DFT results

| Compound | Symmetry | System | Method | Remark | Result |
|---|---|---|---|---|---|
| C16H12Te2 | P21 | - | r2SCAN+D3(BJ) | doubtful | orientationally averaged effective hole mass (harmonic average) 2.747 m0 |
| La2GeBr2 | P-3m1 | +2.25% shear strain between [1-100] and [11-20] | rev-vdW-DF2 | doubtful: the gap is so narrow that the bands may be inverted | orientationally averaged effective hole mass (harmonic average) 0.896 m0 |
| Cu2InAlS2Se2 | P1 | at 6 GPa | DFT-PBEsol | - | orientationally averaged effective hole mass (harmonic average) 0.409 m0 |
| Cu2HgSiSeS2Te | Cm | +3% uniaxial strain along [001] | DFT-PBEsol | doubtful: the gap is so narrow that the bands may be inverted | orientationally averaged effective hole mass (harmonic average) 0.638 m0 |
| C3H12AlN | R3m | at 1 GPa | MGGAC | doubtful | orientationally averaged effective hole mass (harmonic average) 2.896 m0 |
| K2TeI2Br2 | Pmmn | - | DFT-PBEsol | doubtful | orientationally averaged effective hole mass (harmonic average) 2.753 m0 |
| Mg6GeO8 | Fm-3m | - | DFT (LDA) | - | orientationally averaged effective hole mass (harmonic average) 2.366 m0 |
| CsKInBi | R3m | - | DFT-PBEsol | - | orientationally averaged effective hole mass (harmonic average) 0.628 m0 |
| Li6PO5I | F-43m | +3% biaxial strain in the (001) plane, other dimensions held | DFT (LDA) | doubtful | orientationally averaged effective hole mass (harmonic average) 3.164 m0 |
| Rb2TaNbO6 | Imm2 | +3.38% shear strain between [010] and [100] | DFT-HSE06 | doubtful | orientationally averaged effective hole mass (harmonic average) 1.598 m0 |
| C18H10Se2 | P21/c | - | rVV10 | - | orientationally averaged effective hole mass (harmonic average) 1.124 m0; arithmetic mean of the Voigt and Reuss shear moduli 4.87 GPa; polycrystalline Young's modulus (Hill) 13.14 GPa; Poisson's ratio νH in the Hill approximation 0.351 |
| α-BiFeO3 | - | -1% biaxial strain in the (11-20) plane | DFT-r2SCAN | doubtful | orientationally averaged effective hole mass (harmonic average) 1.699 m0 |